Simulation summary

Q: What does r²SCAN+rVV10 give for MnRhTe₄ (P2/m)?
A: The log moment slope with log volume is 0.67 and the hydrostatic bulk modulus is 41.7 GPa.

Q: What does r²SCAN give for Cr2RuPt9 (P4/mmm)?
A: The log moment slope with log volume is 1.54 and the hydrostatic bulk modulus is 236 GPa.

Task: estimate the r²SCAN result for CaFeAl₁₁ (C2/m).
Answer: log moment slope with log volume 3.12 and hydrostatic bulk modulus 80.7 GPa

Task: estimate the r²SCAN result for Ti₄Co₇Ge₆ (Im3̄m).
Answer: log moment slope with log volume 3.90 and hydrostatic bulk modulus 173 GPa

Q: What does r²SCAN give for Fe4Co5 (I4/mmm)?
A: The log moment slope with log volume is 0.35 and the hydrostatic bulk modulus is 201 GPa.

Q: What does r²SCAN give for YFe2SiC (Cmcm)?
A: The log moment slope with log volume is 1.67 and the hydrostatic bulk modulus is 141 GPa.

Q: What does r²SCAN give for Sc5AuIn4 (P4/mmm)?
A: The log moment slope with log volume is 0.45 and the hydrostatic bulk modulus is 75.3 GPa.

Task: estimate the r²SCAN result for Sc₂Mg₂Zn (I4/mmm).
Answer: log moment slope with log volume 0.97 and hydrostatic bulk modulus 54.7 GPa

Task: estimate the r²SCAN result for CaMnRuP₂ (I4̄m2).
Answer: log moment slope with log volume 0.75 and hydrostatic bulk modulus 102 GPa

Task: estimate the r²SCAN result for TiFe₄Al (F4̄3m).
Answer: log moment slope with log volume 1.25 and hydrostatic bulk modulus 153 GPa

Task: estimate the r²SCAN result for Ni₆PdPt (P4/mmm).
Answer: log moment slope with log volume 0.76 and hydrostatic bulk modulus 214 GPa

Q: What does r²SCAN give for MnPd₃Ge₂ (Pnma)?
A: The log moment slope with log volume is 0.42 and the hydrostatic bulk modulus is 138 GPa.